Within r2SCAN+rVV10, CaYAgTe₂Se in Cmcm is found to have a mean atomic volume of 27 A^3/atom.
Within r2SCAN, AgBi₃O₂(PO₄)₂ in P1 is found to have an elastic constant C45 of 8.9 GPa, an elastic constant C46 of -0.9 GPa and an elastic constant C56 of 9.0 GPa.
RaGeN₂ in Cmce was studied in r2SCAN, where its number of 4s electrons per germanium atom in filled states equals 1.0, its DOS-weighted average of E − E_VBM over occupied Ge 4s states equals -10.35 eV, its number of 4p electrons per germanium atom in filled states equals 1.3, its DOS-weighted average of E − E_VBM over occupied Ge 4p states equals -3.66 eV, its number of 2p electrons per nitrogen atom in filled states equals 4.5 and its DOS-weighted average of E − E_VBM over occupied N 2p states equals -1.98 eV.
Ca₂Pd₁₂Si₇ in P-3 was studied in r2SCAN, where its ρλ product along the least favorable axis equals 36.3 ×10⁻¹⁶ Ω m².